Simulation summary

Formula  Case  Functional  Remark  pre-reaction adsorption energy (negative = energetically favorable) [eV]  ΔE from infinitely separated reactants to infinitely separated products [eV]  Reaction energy from separated reactants to separated products at the most favorable site found [eV]  ΔE (separated reactants → adsorbed products, before desorption) [eV]  E_des of the gas-phase product [eV]
hydroxylated α-cristobalite SiO2(101) (single silanols, 4.9 OH/nm²)  reaction O-WF5* + H2S → O-WF4(SH)* + HF (co-reactant's ligand exchange; following O-H* + WF6 → O-WF5* + HF; the grafted W is bonded to one O of the surface), simulation box cross-sectional area: 1.63 nm2  RPBE//r2SCAN+rVV10  not checked against measurements  0.02  0.81  0.65  0.75  0.07